Computed values

According to r2SCAN, ErAsTe [#62] has an energy of formation of -1.32 eV/atom.
At the r²SCAN+U level, Ti2NiO5 [#63] shows an energy of formation of -2.75 eV/atom.
According to r2SCAN, LaGd15Bi16O48 [R3] has an energy of formation of -2.45 eV/atom.
At the optB86b-vdW level, ScInTe3 [Cmc21] shows an energy of formation of -0.74 eV/atom.
According to r2SCAN, V7In8FeO32 [#42] has an energy of formation of -2.15 eV/atom.
According to r2SCAN, Ta2HfC2 [#166] has an energy of formation of -0.86 eV/atom.
According to r2SCAN, calcium indium oxide (CaIn2O4) [#227] has an energy of formation of -2.25 eV/atom.
At the r2SCAN level, Sc4GeTe4 [#166] shows an energy of formation of -1.29 eV/atom.
According to r2SCAN, SrPo [Fm-3m] has an energy of formation of -1.77 eV/atom.
According to r²SCAN+D4, Zr2Se2S [P21/m] has an energy of formation of -1.66 eV/atom.
At the r2SCAN level, GaInAg2Se4 [#82] shows an energy of formation of -0.54 eV/atom.
According to r2SCAN, Zr8F [#164] (no spin) has an energy of formation of -0.48 eV/atom.